First-principles data

Crystal, Symmetry, Functional, Result, lab value
hexagonal Gd2O3, -, r²SCAN, n(Gd 5d) per atom summed over filled states 1.2; occupied Gd 5d band centre relative to the VBM -2.31 eV; n(Gd 4f) per atom summed over filled states 7.1; occupied Gd 4f band centre relative to the VBM -2.16 eV; n(O 2p) per atom summed over filled states 4.9; occupied O 2p band centre relative to the VBM -1.69 eV, -
LaFeP2, P4/nmm, r²SCAN, n(La 5d) per atom summed over filled states 2.2; n(La 4f) per atom summed over filled states 0.2; EF-referenced center of mass of the occupied La 4f partial DOS -2.24 eV; n(Fe 3d) per atom summed over filled states 6.8; EF-referenced center of mass of the occupied Fe 3d partial DOS -2.83 eV; n(P 3p) per atom summed over filled states 3.6, -
FeSm3O6, "Cmc2_1, no. 36", r2SCAN+U, ratio of bulk to shear moduli (K/G) 2.39; vl 5.64 km/s; transverse speed of sound 2.92 km/s; mean sound velocity vm 3.27 km/s; θD 401 K; minimum lattice thermal conductivity κ_min 1.1 W m-1 K-1, -
bischofite (MgCl2·6H2O), -, r2SCAN+rVV10, energy above the ground-state hull 1 meV atom⁻¹; cohesive energy (E_coh) 3.64 eV per atom; calculated density 1.67 g/cm3, density = 1.56 g/cm³ (bischofite)